Br5In4Tl [Immm] by r2SCAN+rVV10 shifted to the HSE06 gap -> refractive index in the long-wavelength limit 2.42, electronic dielectric constant 5.88, refractive index at 589 nm 2.71, Δn (long-wavelength limit) 0.004, birefringence (λ = 589 nm) 0.002, photon energy hν at the 1 per micron onset of direct absorption 1.75 eV
C14H13O5P [P-1] by r2SCAN+rVV10 shifted to the HSE06 gap -> refractive index in the long-wavelength limit 1.77, electronic dielectric constant 3.12, refractive index at 589 nm 1.82, Δn (long-wavelength limit) 0.331, birefringence (λ = 589 nm) 0.381, Abbe no. 19